| crystal | symmetry | method | volume [Å³ per atom] |
|---|---|---|---|
| Mg2ZnO3 | Imm2 | r²SCAN+rVV10 | 11.7 |